Calculated properties

* zinc-blende ZnS(110), with one H2S for each top Zn, a third of them split into SH and H, etch step *Zn + *SH + HF(g) + HF(g) → *Zn-F + HF(g) + H2S(g) (HF turning SH into H2S, with a second HF as the proton's relay), 1.22 nm² cell: r²SCAN+rVV10 (remark: the reference surface relaxed to a lower form; the saddle covers only part of the step) zinc-fluorine distance in the transition-state geometry, for the bond that forms 2.07 Å, fluorine-hydrogen distance in the transition-state geometry, for the bond that forms 1.08 Å, sulfur-hydrogen distance in the transition-state geometry, for the bond that forms 1.41 Å, F-H interatomic distance at the saddle point, shorter of two bonds the reaction breaks 1.20 Å, F-H distance at the transition state, a bond that the reaction breaks, longer of two 1.54 Å, S-Zn separation at the saddle point (bond broken in the reaction) 2.42 Å